DFT results

Crystal, Space group, Case, Functional, Remark, Result
lead zirconate titanate 50/50, R3m, "Pt(Pb), at the 3a Wyckoff position, CN = 9 (O), d_avg = 2.77 Å, Δμi = 0 for all exchanged species, referenced to the pure elements", HSE06, a hybrid suits this metal reservoir poorly; not checked against measurements, formation energy with the Fermi level at midgap 2.15 eV; favoured charge state with the Fermi energy at the middle of the band gap 0.00 e; formation energy in the +4 charge state with the Fermi level at the valence band maximum 0.12 eV; formation energy in the +2 charge state with the Fermi level at the valence band maximum 0.49 eV; formation energy in the 0 charge state with the Fermi level at the valence band maximum 2.15 eV
O interstitial near the Ge(001) interface with HfO₂, -, "0.5 Å into the Ge from interface 1, the upper (001) face of Ge against HfO2, bonded to 2 Ge at charge +2, bonded to 1 Ge + 1 Hf at charge -2", HSE06, one site in one model; the defect moves or rebonds away from this site; its depth differs with its charge; this method missed its lab check, "Fermi-contact term A_iso for Ge-73, atom of highest spin density, q = -1 -138.6 MHz"
surface reaction Si₂H₆* + Br* → SiH₃SiH₂* + HBr* on an Mo/Si-terminated tetragonal MoSi₂(110) slab, -, -, harmonic transition-state theory on rev-vdW-DF2, this method missed its lab check on barriers; an adsorbate has partly split, "log10(kf/s⁻¹) at 200 °C, per site at unit coverages 1.9; log10(kf/s⁻¹) at 300 °C, per site at unit coverages 3.8; log10(kf/s⁻¹) at 400 °C, per site at unit coverages 5.2; log₁₀(k_−1/s⁻¹), reverse step, per site with θ = 1 for each reacting adsorbate, T = 300 °C 11.5"
the reaction Ir(MeCp)(cod)* → Ir(cod)* + (MeCp)* on Ir(111) precovered with 3.7 NH per nm², -, "1.61 nm² cell, cod: 1,5-cyclooctadiene", rev-vdW-DF2, "this method missed its lab check on clean surfaces' barriers; the layer has a lower arrangement that the search missed; the barrier may be too high, as the path starts above the reactants' lowest state; the search may have missed a lower arrangement of the layer; the saddle is mainly another motion than the bond's breaking; it binds differently on the clean surface; the clean surface's value is doubtful", difference in gas-referenced transition-state energy between the covered and clean surfaces (covered − clean) 0.84 eV